Computed values

1. SrZrO3 (No. 38): SevenNet-l3i5+D3(BJ) (machine-learned potential) energy per atom referenced to the Pm-3m structure -4.07 meV/atom
2. rhombohedral LaGaO3 (No. 167), initially R-3c: MACE-MPA-0+D3(BJ) (machine-learned potential) energy per atom referenced to the Pm-3m structure -53.15 meV/atom
3. rhombohedral Bi (R-3m): rSCAN (remark: doubtful) energy per atom referenced to the Pm-3m structure -78.06 meV/atom
4. cubic BaZrO3 (Pm-3m), started as P4mm: PBEsol energy per atom referenced to the Pm-3m structure 0.00 meV/atom
5. cubic perovskite PbHfO3, Pmmm prior to relaxation: PBEsol (remark: doubtful: it includes the strain energy of another functional's geometry) energy per atom referenced to the Pm-3m structure 0.01 meV/atom
6. LaAlO3 (No. 140): optB88-vdW energy per atom referenced to the Pm-3m structure -2.07 meV/atom
7. CsHgBr3 (No. 186): LDA (remark: doubtful: it includes the strain energy of another functional's geometry) energy per atom referenced to the Pm-3m structure 2.74 meV/atom
8. rhombohedral perovskite KNbO3: PBE energy per atom referenced to the Pm-3m structure -10.75 meV/atom
9. RhGe (No. 194): PET-OMat-S (machine-learned potential) energy per atom referenced to the Pm-3m structure -173.4 meV/atom
10. rhombohedral Sb (R-3m): PET-OMat-S (machine-learned potential) energy per atom referenced to the Pm-3m structure -56.71 meV/atom
11. tetragonal perovskite PbTiO3: SevenNet-0 (machine-learned potential) energy per atom referenced to the Pm-3m structure -39.43 meV/atom
12. cubic ReO3 (Pm-3m), started as R-3c: PBEsol energy per atom referenced to the Pm-3m structure -4.28 meV/atom
13. YAlO3 (No. 62): LAK (remark: doubtful: it includes the strain energy of another functional's geometry) energy per atom referenced to the Pm-3m structure -114.0 meV/atom
14. ilmenite-type NaNbO3 (R-3): MACE-MPA-0 (machine-learned potential) energy per atom referenced to the Pm-3m structure -38.23 meV/atom
15. SrSnO3 (No. 74): PBE (remark: doubtful: it includes the strain energy of another functional's geometry) energy per atom referenced to the Pm-3m structure -36.65 meV/atom
16. rhombohedral BaTiO3: rigid-ion Morse (force field) energy per atom referenced to the Pm-3m structure 0.00 meV/atom